Calculated properties

r²SCAN predicts that glide on (111) with slip vector 1/6[11-2] in cubic silicon (space group No. 227) (glide-set plane, p-type with a carrier density of 2×10²⁰ cm^-3) has a slip vector length of 2.223 Å.
scalar-relativistic PBE0 gives the calcium–arsenic neutral-atom pair in isolation (zero of energy at infinitely separated atoms, lowest electronic state obtained) (remark: not checked against measurements) an interaction energy (1.8 Å apart) of 3.908 eV, an interaction energy (2 Å apart) of 1.013 eV, an interaction energy (2.2 Å apart) of -0.251 eV and an interaction energy (2.4 Å apart) of -1.058 eV.
CCSD(T)//ωB97X-D3(BJ) predicts that the ligand-exchange pathway from TaBr5 + Al(C2H5)3 to Ta(C2H5)Br4 + Al(C2H5)2Br in the gas phase (remark: not checked against measurements) has a reaction enthalpy at 298 K of -61.2 kJ/mol.
r2SCAN+rVV10//rev-vdW-DF2 predicts that the (112) facet of tetragonal WSi2, Si-terminated, with adsorbed CH3C (slab cell with a surface area of 1.24 nm²) (remark: not checked against measurements) has a mean formation energy per adsorbate (0.8 per nm², against CH4(g) and H2(g)) of 1.51 eV, a mean formation energy per adsorbate (3.2 per nm², against CH4(g) and H2(g)) of 1.58 eV and a mean formation energy per adsorbate (4.8 per nm², against CH4(g) and H2(g)) of 1.78 eV.
transition-state theory on optB88-vdW//r2SCAN+rVV10 predicts that the reaction [C4H8O]* + Ru(chd)(CO)3 → [C4H8O]Ru(chd)(CO)2* + CO (Ru(chd)(CO)3 = tricarbonyl(1,3-cyclohexadiene)ruthenium) at a full inhibitor layer of butanal (bound by butanal → C4H8O*; 0.9 per nm²) on amorphous Si3N4 with 4.3 NH2 and 4.3 NH per nm² (1.16 nm² cell, gas at 10 Pa) (remark: not checked against measurements; a structure isn't fully relaxed; from a constrained structure, not a true saddle; its edge-sharing tetrahedra may be unusually reactive; one patch of a glass that a learned potential made; the final products' energy is unknown; the slab has a lower form; with estimated vibrations) has a log10 of the net rate per site in s⁻¹, ignoring competing reactions (150 °C) of -36.6, a log10 of the net rate per site in s⁻¹, ignoring competing reactions (250 °C) of -29.8 and a log10 of the net rate per site in s⁻¹, ignoring competing reactions (350 °C) of -25.2.
PBE0-D3(BJ)/SMD//B3LYP-D4 with no outer waters predicts that the aqueous conversion of [Ta(C4H3O6)(OH)3]⁻ (distorted octahedral, singlet, ligand bound by 1 alcohol O and 2 carboxyl O, protonated at alcohol O) to [Ta(C4H4O6)(OH)4]⁻ (octahedral, singlet, ligand bound by 1 alcohol O and 1 carboxyl O, protonated at alcohol O and carboxyl O) (balanced by liquid water; ligand, in any protonation state: L-tartrate) (remark: not checked against measurements) has a standard Gibbs energy change at 25 °C of 18.9 kJ/mol.
r²SCAN predicts that an O atom (neighbours Zn at 1.91 Å (which has 4 O), Zn at 1.95 Å (3 O), Zn at 1.97 Å (4 O), Zn at 2.11 Å (4 O); 2.5 Å from the defect) at an O vacancy holding two H (charge +1; as two H on metals; the missing O was bonded to 1 In and 3 Zn; nearest metals Zn at 1.7 Å, In at 1.9 Å, Zn at 2.2 Å, Zn at 2.7 Å and In at 3.2 Å) in non-crystalline In-Zn oxide of metal composition In:Zn = 1:2 (remark: a learned potential made the glass; this form is never the stable one in HSE06) has an isotropic ¹⁷O hyperfine coupling of -23.1 MHz, a principal ¹⁷O hyperfine value (smallest in size) of -8.4 MHz, a principal ¹⁷O hyperfine value (middle in size) of -8.7 MHz and a principal ¹⁷O hyperfine value (largest in size) of -52.3 MHz.
r2SCAN+rVV10 predicts that the band of the umbrella of CH3 bonded to Si (6 modes per cell) on amorphous SiO2 with 4.1 Si-CH3 per nm² (1.5 nm² per periodic cell) (remark: such values missed their lab check in r2SCAN+rVV10; one small patch, and a learned potential made the glass) has a harmonic wavenumber (intensity-weighted mean) of 1276 cm-1 and a harmonic wavenumber with D in place of H of 1019 cm-1.
GGA-PBEsol gives Zn-doped wurtzite GaN with 12.5% cation substitution and compensating N vacancies on 4.17% of N sites (zero stress, one Ga42Zn6N46 special quasirandom structure (SQS)) (remark: the same calculation in r2SCAN+rVV10 missed its lab check) an optical permittivity perpendicular to c of 6.38 and an optical permittivity along c of 6.55.
r2SCAN+rVV10 predicts that anatase TiO2 ((001) film clamped to the lattice of SrRuO3, space group P41212) (remark: not checked against measurements) has a strain energy relative to the stress-free cell of 79.5 meV per formula unit, a mean in-plane stress (positive if tensile) of 9.1 GPa and an imposed biaxial strain (positive if tensile) of 3.57 %.
RPBE on r2SCAN geometries predicts that vacancy-mediated migration of Cu in cubic iridium (space group No. 225) (substituting for Ir, as a complex with a vacant Ir site) (remark: the same calculation in r2SCAN missed its lab check on differences between solutes) has an activation energy of diffusion with equilibrium vacancies of 3.70 eV and an activation energy of diffusion at a fixed vacancy concentration of 2.22 eV.
transition-state theory on r2SCAN+rVV10 predicts that H2 adsorbed on a full inhibitor layer of ethanol (bound by EtOH → C2H5O* + ½ H2; 5.7 per nm²) on clean Ru(0001) (1.57 nm² surface unit cell, gas-phase pressure of 10 Pa) (remark: this method missed its lab check on layers' densities and losses; includes a rearrangement of the surface; the adsorbed molecule has a nearly broken bond) has a log10 of the equilibrium fractional coverage by the intact molecule, ignoring reactions (250 °C) of -7.7.
ωB97M-V//ωB97X-D3(BJ) predicts that gaseous Mo(OH)2Cl2 (remark: the singlet is spin-contaminated, so the true gap may be twice this) has an energy of the singlet relative to the triplet of 36.2 kJ/mol.
PBE0-D3(BJ)//ωB97X-D3(BJ) predicts that the gas-phase dissociation GeCl2(py) → GeCl2 + pyridine (py: pyridine) (remark: not checked against measurements) has a bond dissociation energy at 0 K of 1.01 eV.
RPBE//rev-vdW-DF2 predicts that the reaction SiH* → H* + Si* on Si-terminated HfSi(210) (axes b < c < a) has an activation barrier from the adsorbed reactant of 0.35 eV.
LAK on r2SCAN geometries gives an O atom (bonded to 4 In at 2.11 to 2.63 Å) in amorphous In-Ga-Zn oxide (In:Ga:Zn = 4:1:1) (defect-free, quenched sample 4) (remark: such values missed their lab check; a learned potential made the glass) a quadrupole coupling C_Q of ¹⁷O of -3.14 MHz.